formula, space group, case, method, remark, NH3 adsorption energy at a metal or metalloid cation site [eV]
VGaO4(110), Cmcm, on: cation, r2SCAN+U+rVV10, with the NH3 split, -2.42
γ-MnO2(20-1), C2/m, on: cation, r2SCAN+U, -, -1.73